Calculated properties

| compound | symmetry | system | functional | remark | result | measured |
|---|---|---|---|---|---|---|
| tetragonal Ge4Si3Sn | P-4m2 | +1.6% strain applied along the [001] axis | HSE06@PBE | - | theoretical Eg 0.78 eV | - |
| aluminium trichloride (AlCl3) | - | 2D form, biaxially strained in plane by +1% | DFT-r2SCAN | - | ΔE vs. the undeformed cell 0.459 meV atom⁻¹; average in-plane stress σ2D (+ tensile, − compressive) 0.583 N/m | - |
| monoclinic InNbS2Se2 | Pm | -0.75% strain applied along the [001] axis | PBE+D3(BJ) | - | unit cell dimension a 5.804 Å; lattice constant b 3.573 Å; length of lattice vector c 6.603 Å; D_calc 5.215 g/cm³; mean nearest-neighbour (NN) spacing 2.520 Å; minimum first-shell distance around Se 2.645 Å | - |
| TiSiO4 | Cmmm | - | DFT-PBEsol | doubtful | static dielectric constant κ 103.2 | Ti0.5Si0.5O2 (alloy): static permittivity = 23 (sol-gel film calcined at 600 C, 0.5 kHz to 13 MHz, approximate) |
| Pb2CGe | Pmn21 | - | DFT-PBEsol | - | D_calc 8.530 g/cm³; mean nearest-neighbour (NN) spacing 2.399 Å; unit cell dimension a 4.014 Å; lattice constant b 8.328 Å; length of lattice vector c 5.812 Å; mean radius of the first coordination shell around the lead site 2.343 Å | - |
| CuBiTe2 | R-3m | at 1.5 GPa | DFT-PBEsol | - | DOS near EF (about ±0.2 eV) 0.351 states/eV per atom; avg. Fermi velocity vF 7.380 10⁵ m/s | - |
| cubic manganese gallium nitride (Mn3GaN) | Pm-3m | ↑↓↑↓ spin stacking of (111) planes | DFT-r2SCAN | doubtful: it includes the strain energy of another functional's geometry | ΔE vs. FM start -188.6 meV per Mn atom | - |
| monoclinic AsBiSb6Se12 | Pm | -1% biaxial strain parallel to (001) | PBE+D3(BJ) | - | ΔE vs. the undeformed cell 1.540 meV atom⁻¹; average in-plane stress (σxx + σyy)/2 (tensile > 0) -0.942 GPa | - |